First-principles data

Experimentally, the (001) surface of MgO (Fm-3m) has a surface energy of 1.2 J/m² ((001) face, extrapolated to 0 K). PBE+D2 gives the (001) surface plane of periclase (MgO) (6.3 Å slab) (remark: doubtful: it includes the strain energy of another functional's geometry) a surface formation energy of 1.3 J/m^2.